r2SCAN meta-GGA gives YCu2Zn2 (space group P4/nmm) an electron occupation of the 4d subshell per yttrium atom of 2.4, a centre of gravity of the occupied Y 4d states with respect to the Fermi energy of -2.21 eV, an electron occupation of the 3d subshell per copper atom of 9.8, a centre of gravity of the occupied Cu 3d states with respect to the Fermi energy of -3.20 eV, an electron occupation of the 3d subshell per zinc atom of 10 and a centre of gravity of the occupied Zn 3d states with respect to the Fermi energy of -7.41 eV.